Calculated properties

Compound & Space group & System & Method & Remark & Result \\
\hline
Fe2CoN3 & Imm2, #44 & (051) surface plane & r2SCAN & - & surface energy 1.4 J/m2 \\
NO2F & Cmc21, #36 & (110) surface plane & r²SCAN+rVV10 & - & surface energy 0.1 J/m2 \\
Al9O12(NO2)F2 & P1 & - & the Bethe-Salpeter equation for an X-ray absorption spectrum (on r²SCAN's bands) & at one of N's 2 sites & cross-section at the first peak of the N K edge by the Bethe-Salpeter equation 7.62 Mb \\
WFe2B2 & P4/mbm & - & r2SCAN & - & net moment 0.0 μB/atom \\
Au5Ag4IrFe2 & P4/mmm, #123 & - & r2SCAN & - & energy of formation -0.1 eV/atom \\
Be7ZnCd2Te10 & P1, #1 & - & r²SCAN+rVV10 & - & net moment 0.0 μB/atom \\
GaZn2Cu3 & P3m1, #156 & - & r2SCAN & - & density 8.49 g/cm³; energy above competing phases 14 meV/atom; cohesive energy 3.02 eV/atom; states at Fermi level 0.11 per eV per atom \\
Co2Ge3Te3 & R-3, #148 & temperature: 600, bands: hse06, doping: 21 & Boltzmann transport with scattering in proportion to the density of states (r²SCAN's bands fitted to HSE06's, with spin-orbit coupling) & - & Seebeck coefficient with 10²¹ electrons per cm³ at 600 K, with scattering in proportion to the density of states -87 μV/K; Seebeck coefficient with 10²¹ holes per cm³ at 600 K, with scattering in proportion to the density of states -41 μV/K \\
SiP & P42/m & temperature: 300, carriers: holes, doping: 19 & AMSET in r²SCAN & - & mobility of holes at 300 K by AMSET 438 cm²/(V s); Seebeck coefficient with 10¹⁹ holes per cm³ at 300 K by AMSET 226 μV/K; peak power factor with holes at 300 K by AMSET 14.9 μW/(cm K²) \\
GeRe2O6 & P42/mnm, #136 & - & r2SCAN & - & largest atomic moment 0.81 μB; magnetisation 0.00 T; lead of parallel spins over the best other order -165 meV per magnetic atom \\
TiHfSc4N6 & C2/m, #12 & - & r²SCAN, for the best-conducting or the mean polarisation & above a zero of ε1 at 1.93 eV that is too damped to count & energy of the lowest plasmon for the best-conducting or the mean polarisation 14.16 eV \\
TaScB4 & Immm, #71 & - & r2SCAN & - & bulk modulus 260 GPa \\
Ga2InN3 & Pna21, #33 & - & r²SCAN+rVV10 & - & bulk modulus 179 GPa \\
olivine-type NiLiPO4 & - & (010) surface plane & r²SCAN+U & - & ionization energy 6.3 eV \\
Bi4Au3Lu3 & I-43d, #220 & - & r2SCAN & - & net moment 0.0 μB/atom \\
Sb2TeS5 & Cmcm, #63 & (130) surface plane & r²SCAN+rVV10 & perhaps lowered by a distortion & surface energy 0.2 J/m2 \\
HgCsSbTe3 & P21/c, #14 & - & r2SCAN & - & net moment 0.0 μB/atom \\
Ga2Sn2Ge & I-4 & - & r²SCAN+rVV10 & - & plasma frequency along a 3.91 eV; plasma frequency along b 3.91 eV; plasma frequency along c 3.11 eV; highest plasma frequency of any direction 3.91 eV \\
BaPd2O3 & I41/amd & temperature: 900, bands: hse06, carriers: electrons, doping: 19 & perturbation theory (r²SCAN) & - & electronic permittivity, as AMSET was given it 6.5 \\
Al2BeSe4 & Fd-3m, #227 & - & PBEsol & - & energy of formation -0.8 eV/atom \\
Cu2Si2As3P & Cmm2, #35 & - & r2SCAN & - & volume 19 Å³/atom \\
WVTi2C4 & P2/m, #10 & - & r2SCAN & - & bulk modulus 308 GPa \\
Sn7Mn5 & I4mm, #107 & (112) surface plane & r2SCAN & - & surface energy 0.7 J/m2 \\
AuMn3CsTe4 & Ima2, #46 & - & HSE06 & - & theoretical least direct gap 2.49 eV; theoretical band gap with spin-orbit coupling 2.30 eV \\